Computed values

crystal	symmetry	theory	result
ZrYP	I4/mmm	r2SCAN	electrons per atom (filled shells, Y 4d) 2.2; band centre from the Fermi level (filled shells, Y 4d) -2.23 eV; electrons per atom (filled shells, Zr 4d) 3.2; band centre from the Fermi level (filled shells, Zr 4d) -1.84 eV; electrons per atom (filled shells, P 3p) 3.8; band centre from the Fermi level (filled shells, P 3p) -3.69 eV
TiCr2K2Se6	C2/m	r²SCAN+rVV10	electron density of states mass 4.3 m_e; effective density of conduction states at 300 K 2.2e+20 per cm³; distance to the next conduction band of its spin 0.02 eV; distance to the conduction bottom of the other spin 0.05 eV; hole mass 0.95 m_e; hole density of states mass 1.5 m_e
KAg4Hg3F12	Im-3	r2SCAN	energy of formation -1.52 eV per atom
MnMgTlCl6	P-3	r²SCAN+U+rVV10	energy of formation -1.54 eV per atom
InBr	I41/amd	r²SCAN + SOC	valence spin splitting 0.00 meV; valence spin splitting coefficient α 0.00 eV Å; conduction spin splitting 0.00 meV; conduction spin splitting coefficient α 0.00 eV Å
Nb6Ta2Zr	C2/m	r2SCAN	plasma frequency 5.17 eV; rms Fermi velocity 3.73 ×10⁵ m/s; resistivity times mean free path 7.64 ×10⁻¹⁶ Ω m²; lowest plasma frequency 5.10 eV; highest plasma frequency 5.31 eV; resistivity times mean free path along best axis 7.36 ×10⁻¹⁶ Ω m²
CuNa3Cl6	R-3m	r²SCAN+rVV10	energy above hull 82 meV/atom; cohesive energy 3.01 eV/atom; density 2.32 g/cm³
SrNiAs	P-6m2	r2SCAN	wavelength (dip in reflectance) 610 nm; reflectance (dip in reflectance) 43 %
Pt2IrNi2	R-3m	r2SCAN	field gradient Vzz (Ni) 1.24 ×10²¹ V/m²; field gradient's asymmetry (Ni) 0.00; quadrupole coupling size (Ni) 4.88 MHz; highest NQR line (Ni) 2.44 MHz
Cm2GeBr2	P-3m1	r²SCAN+rVV10	net moment 0.00 μB per formula unit
Y2FeNiC	P4/mmm	r2SCAN	elastic constant (C11) 219 GPa; elastic constant (C12) 45.3 GPa; elastic constant (C13) 27.8 GPa; elastic constant (C33) 292 GPa; elastic constant (C44) 36.2 GPa; elastic constant (C66) 45.0 GPa
BaSrCaSeO6	F-43m	r²SCAN + SOC	valence split off energy 0.019 eV; valence spin splitting 0.00 meV; conduction spin splitting 0.00 meV
LiLa4NiO8	Cmmm	r²SCAN+U	electrons per atom (filled shells, La 5d) 1.2; band centre from the valence band top (filled shells, La 5d) -2.35 eV; electrons per atom (filled shells, La 4f) 0.2; band centre from the valence band top (filled shells, La 4f) -1.52 eV; electrons per atom (filled shells, Ni 3d) 8.0; band centre from the valence band top (filled shells, Ni 3d) -3.29 eV
BiRh4Sb12	Im-3	r2SCAN	field gradient Vzz (Rh) -1.97 ×10²¹ V/m²; field gradient's asymmetry (Rh) 0.00; field gradient Vzz (Bi) 0.00 ×10²¹ V/m²; field gradient Vzz (Sb) -17.5 ×10²¹ V/m²; field gradient's asymmetry (Sb) 0.75; quadrupole coupling size (Sb) 229 MHz
CrKF6	R-3	r²SCAN+U	net moment 0.12 μB per atom
Sr4SbI5	C2/m	r²SCAN+rVV10	nearest neighbours (Sr–Sb) 3.23 Å; nearest neighbours (Sr–I) 3.27 Å
ZnAg3Ca6	P21/m	r2SCAN	mean Bader basin volume (Ca) 19.0 Å³; mean Bader basin volume (Ag) 49.4 Å³; mean Bader basin volume (Zn) 42.6 Å³
NpRb2F8	I4/mmm	r²SCAN+U	volume 22.0 Å³ per atom
SnZn3Sr2	Fmmm	r2SCAN	states at the Fermi level 0.52 per eV per atom
ErNdSe3	Cmcm	r²SCAN+rVV10 shifted to the HSE06 gap	refractive index at 589 nm (along a) 3.26; refractive index at 589 nm (along b) 3.06; refractive index at 589 nm (along c) 3.00
AuRb5I4	I4/mmm	r²SCAN+rVV10	nearest neighbours (Rb–Au) 3.49 Å; nearest neighbours (Rb–I) 3.58 Å
La3WO6Cl3	P63/m	r2SCAN	electron density of states mass 8.4 m_e; effective density of conduction states at 300 K 6.1e+20 per cm³; distance to the next conduction band 0.00 eV; hole mass 2.6 m_e; hole density of states mass 3.7 m_e; effective density of valence states at 300 K 1.8e+20 per cm³
SnNbSb	Fmmm	r2SCAN	energy of formation -0.20 eV per atom
quaternary Heusler CrFeCoGa	F-43m	r2SCAN	elastic constant (C11) 191 GPa; elastic constant (C12) 104 GPa; elastic constant (C44) 133 GPa